DFT results

Interstitial H (charge -1; 5.0 Å into the Ge from the interface; nearest its centre are H at 0.0 Å, Ge at 1.6 Å and Ge at 2.5 Å) in a stack of GeO2 on Ge(001) was studied in PBEsol on HSE06 geometries (remark: atoms' shifts narrowly missed their lab check; one small model of the interface), where its initial-state Ge 2p binding-energy shift caused by the defect (one atom 1.6 Å from the defect's centre) equals -0.52 eV, its initial-state Ge 2p binding-energy shift caused by the defect (mean over 2 atoms 2.5 Å from the defect's centre) equals -0.25 eV, its initial-state Ge 2p binding-energy shift caused by the defect (one atom 2.6 Å from the defect's centre) equals -0.24 eV, its initial-state Ge 2p binding-energy shift caused by the defect (mean over 2 atoms 2.8 Å from the defect's centre) equals -0.26 eV, its initial-state Ge 2p binding-energy shift caused by the defect (one atom 2.9 Å from the defect's centre, the lower in value of 2 sorts there) equals -0.26 eV and its initial-state Ge 2p binding-energy shift caused by the defect (mean over 3 atoms 2.9 Å from the defect's centre, the higher in value of 2 sorts there) equals -0.17 eV.
A Ge dangling bond (backed by three Ge) with N in place of the Ge (charge 0; 1.1 Å into the Ge from the interface; nearest its centre are N at 0.0 Å, Ge at 1.9 Å and Ge at 1.9 Å) in a stack of Al2O3 on Ge(001) was studied in PBEsol on HSE06 geometries (remark: atoms' shifts narrowly missed their lab check; one small model of the interface), where its initial-state Ge 2p binding-energy shift caused by the defect (one atom 3.6 Å from the defect's centre) equals 0.09 eV, its initial-state O 1s binding-energy shift caused by the defect (one atom 3.6 Å from the defect's centre) equals -0.28 eV, its initial-state Al 2p binding-energy shift caused by the defect (one atom 3.7 Å from the defect's centre) equals -0.10 eV, its initial-state Ge 2p binding-energy shift caused by the defect (one atom 3.7 Å from the defect's centre, the lower in value of 2 sorts there) equals -0.13 eV, its initial-state Ge 2p binding-energy shift caused by the defect (one atom 3.7 Å from the defect's centre, the higher in value of 2 sorts there) equals -0.04 eV and its initial-state Ge 2p binding-energy shift caused by the defect (one atom 3.9 Å from the defect's centre) equals -0.01 eV.